Pd2AlGe in P2_1
functional: r2SCAN meta-GGA
ΔH_f: -0.6 eV per atom

Mn4Co4Rh4SnSb3 in P4mm, neutral missing cobalt atom (VCo)
functional: r2SCAN meta-GGA
ΔM_tot per vacancy: -2.94 μB

Ba2CoSbO6 in C2/m
functional: r²SCAN+U
energy required to liberate one O2 molecule: 2.95 eV per molecule
relative mass loss Δm/m_0 for the first O2 release step: 1.0 %

BaSb2As in C2
functional: r²SCAN+rVV10
volume: 32 Å³ per atom